Computed values

Within DFT (r2SCAN), BaSr2CuF8 [P-1] is found to have an electron density of states mass of 17 m_e, an effective density of conduction states at 300 K of 1.7e+21 per cm³, a distance to the next conduction band of its spin of 3.12 eV, a distance to the conduction bottom of the other spin of 3.05 eV, a hole mass of 22 m_e and a hole density of states mass of 10 m_e.

triclinic Rb2Pu3O8(TeO3)2 [P-1, no. 2] was studied in DFT (r2SCAN), where its electron density of states mass equals 17 m_e, its effective density of conduction states at 300 K equals 1.8e+21 per cm³, its distance to the next conduction band of its spin equals 0.03 eV, its distance to the conduction bottom of the other spin equals 0.01 eV, its hole mass equals 5.1 m_e and its hole density of states mass equals 6.0 m_e.

monoclinic C10H10FN2O2V [C2/c, no. 15] was studied in r2SCAN+rVV10, where its electron density of states mass equals 16 m_e, its effective density of conduction states at 300 K equals 1.7e+21 per cm³, its distance to the next conduction band equals 0.00 eV, its hole mass equals 33 m_e, its hole density of states mass equals 17 m_e and its effective density of valence states at 300 K equals 1.8e+21 per cm³.

Within DFT (r2SCAN), cubic BaPaO3 [Pm-3m, no. 221] is found to have an electron density of states mass of 0.94 m_e, an effective density of conduction states at 300 K of 2.3e+19 per cm³, a distance to the next conduction band of its spin of 0.00 eV, a hole density of states mass of 29 m_e and an effective density of valence states at 300 K of 3.9e+21 per cm³.

Within r2SCAN+rVV10, coronene (C24H12) is found to have an electron density of states mass of 4.6 m_e, an effective density of conduction states at 300 K of 2.5e+20 per cm³, a distance to the next conduction band of 0.00 eV, a hole mass of 4.3 m_e, a hole density of states mass of 7.2 m_e and an effective density of valence states at 300 K of 4.9e+20 per cm³.

Within DFT (r2SCAN), Y6TeO12 [R-3] is found to have an electron density of states mass of 0.89 m_e, an effective density of conduction states at 300 K of 2.1e+19 per cm³, a distance to the next conduction band of 1.80 eV, a hole mass of 4.4 m_e, a hole density of states mass of 12 m_e and an effective density of valence states at 300 K of 1.1e+21 per cm³.

Within DFT (r2SCAN), tetragonal SrTa2O6 [P4/mmm, no. 123] is found to have an electron density of states mass of 0.97 m_e, an effective density of conduction states at 300 K of 2.4e+19 per cm³, a distance to the next conduction band of 0.08 eV, a hole mass of 1.9 m_e, a hole density of states mass of 5.5 m_e and an effective density of valence states at 300 K of 3.2e+20 per cm³.

Within DFT (r2SCAN), MgZn2N2 [P-3m1] is found to have an electron density of states mass of 0.11 m_e, an effective density of conduction states at 300 K of 9.2e+17 per cm³, a distance to the next conduction band of 3.02 eV, a hole mass of 1.1 m_e, a hole density of states mass of 2.0 m_e and an effective density of valence states at 300 K of 7.1e+19 per cm³.

hexagonal ScH2Cl3 [P6_3/mmc, no. 194] was studied in r2SCAN+rVV10, where its electron density of states mass equals 1.7 m_e, its effective density of conduction states at 300 K equals 5.5e+19 per cm³, its distance to the next conduction band equals 1.11 eV, its hole mass equals 2.4 m_e, its hole density of states mass equals 2.3 m_e and its effective density of valence states at 300 K equals 8.7e+19 per cm³.

triclinic V9Te8 [P1, no. 1] was studied in DFT (r2SCAN), where its electron density of states mass equals 8.5 m_e, its effective density of conduction states at 300 K equals 6.2e+20 per cm³, its distance to the next conduction band of its spin equals 0.21 eV, its hole mass equals 5.5 m_e, its hole density of states mass equals 6.2 m_e and its effective density of valence states at 300 K equals 3.9e+20 per cm³.

cubic Fr2NaAmBr6 [Fm-3m, no. 225] was studied in r2SCAN+rVV10, where its electron density of states mass equals 2.6 m_e, its effective density of conduction states at 300 K equals 1e+20 per cm³, its distance to the next conduction band of its spin equals 3.50 eV, its distance to the conduction bottom of the other spin equals 2.65 eV, its hole mass equals 5.4 m_e and its hole density of states mass equals 7.0 m_e.

Within DFT (r2SCAN), monoclinic CaNpO4 [C2/m, no. 12] is found to have an electron density of states mass of 11 m_e, an effective density of conduction states at 300 K of 9.2e+20 per cm³, a distance to the next conduction band of its spin of 0.30 eV, a distance to the conduction bottom of the other spin of 0.45 eV, a hole mass of 2.7 m_e and a hole density of states mass of 4.4 m_e.

monoclinic HgCd2O2Cl2 [C2/m, no. 12] was studied in DFT (r2SCAN), where its electron density of states mass equals 0.35 m_e, its effective density of conduction states at 300 K equals 5.2e+18 per cm³, its distance to the next conduction band equals 3.04 eV, its hole mass equals 2.0 m_e, its hole density of states mass equals 3.8 m_e and its effective density of valence states at 300 K equals 1.9e+20 per cm³.

monoclinic CsRb3Tl2F6 [C2/m, no. 12] was studied in DFT (r2SCAN), where its electron density of states mass equals 1.1 m_e, its effective density of conduction states at 300 K equals 2.9e+19 per cm³, its distance to the next conduction band equals 0.09 eV, its hole mass equals 7.5 m_e, its hole density of states mass equals 13 m_e and its effective density of valence states at 300 K equals 1.1e+21 per cm³.

Within r2SCAN+rVV10, C8H17ClF2N3O2P [P-1] is found to have an electron density of states mass of 13 m_e, an effective density of conduction states at 300 K of 1.1e+21 per cm³, a distance to the next conduction band of 0.00 eV, a hole mass of 40 m_e, a hole density of states mass of 17 m_e and an effective density of valence states at 300 K of 1.7e+21 per cm³.

Within r2SCAN+rVV10, triclinic C32H16GeI2N8 [P-1, no. 2] is found to have an electron density of states mass of 4.8 m_e, an effective density of conduction states at 300 K of 2.6e+20 per cm³, a distance to the next conduction band of 0.01 eV, a hole mass of 5.5 m_e, a hole density of states mass of 4.5 m_e and an effective density of valence states at 300 K of 2.4e+20 per cm³.

monoclinic Cs4AsF [C2/c, no. 15] was studied in r2SCAN+rVV10, where its electron density of states mass equals 0.22 m_e, its effective density of conduction states at 300 K equals 2.6e+18 per cm³, its distance to the next conduction band equals 1.10 eV, its hole mass equals 3.4 m_e, its hole density of states mass equals 4.2 m_e and its effective density of valence states at 300 K equals 2.2e+20 per cm³.

Within DFT (r2SCAN), rhombohedral SrTiF6 [R-3, no. 148] is found to have an electron density of states mass of 29 m_e, an effective density of conduction states at 300 K of 3.8e+21 per cm³, a distance to the next conduction band of 0.00 eV, a hole mass of 25 m_e, a hole density of states mass of 32 m_e and an effective density of valence states at 300 K of 4.5e+21 per cm³.

orthorhombic FeF2 [Pbca, no. 61] was studied in r2SCAN+U, where its electron density of states mass equals 0.54 m_e, its effective density of conduction states at 300 K equals 1e+19 per cm³, its distance to the next conduction band of its spin equals 0.52 eV, its hole mass equals 44 m_e, its hole density of states mass equals 23 m_e and its effective density of valence states at 300 K equals 2.8e+21 per cm³.

Within r2SCAN+rVV10, monoclinic TlUBr6 [Cc, no. 9] is found to have an electron density of states mass of 8.9 m_e, an effective density of conduction states at 300 K of 6.7e+20 per cm³, a distance to the next conduction band of its spin of 0.03 eV, a hole density of states mass of 22 m_e, an effective density of valence states at 300 K of 2.5e+21 per cm³ and a distance to the next valence band of its spin of 0.40 eV.

monoclinic Li3GaH6 [P2_1/c, no. 14] was studied in DFT (r2SCAN), where its electron density of states mass equals 0.55 m_e, its effective density of conduction states at 300 K equals 1e+19 per cm³, its distance to the next conduction band equals 1.43 eV, its hole mass equals 2.1 m_e, its hole density of states mass equals 4.2 m_e and its effective density of valence states at 300 K equals 2.2e+20 per cm³.

NiFe3Cr2(PO4)6 [P1] was studied in r2SCAN+U, where its electron density of states mass equals 14 m_e, its effective density of conduction states at 300 K equals 1.3e+21 per cm³, its distance to the next conduction band of its spin equals 2.41 eV, its hole mass equals 32 m_e, its hole density of states mass equals 14 m_e and its effective density of valence states at 300 K equals 1.4e+21 per cm³.

Within r2SCAN+rVV10, tetragonal Cs4HfTe4 [I-42m, no. 121] is found to have an electron density of states mass of 0.97 m_e, an effective density of conduction states at 300 K of 2.4e+19 per cm³, a distance to the next conduction band of 0.14 eV, a hole mass of 3.2 m_e, a hole density of states mass of 4.4 m_e and an effective density of valence states at 300 K of 2.3e+20 per cm³.

Within DFT (r2SCAN), monoclinic Rb4PtO4 [C2/m, no. 12] is found to have an electron density of states mass of 16 m_e, an effective density of conduction states at 300 K of 1.5e+21 per cm³, a distance to the next conduction band of its spin of 0.16 eV, a hole mass of 19 m_e, a hole density of states mass of 13 m_e and an effective density of valence states at 300 K of 1.1e+21 per cm³.